| formula | case | method | remark | ΔE_ads (negative means binding) [eV] |
|---|---|---|---|---|
| OH on pristine cubic (zinc-blende) ZnS(110) | coverage 0.82 × 10¹⁴ cm⁻², molecular state | r2SCAN+rVV10 | this method missed its lab check; the gap nearly closes, so it's sensitive to the cell and method | -1.24 |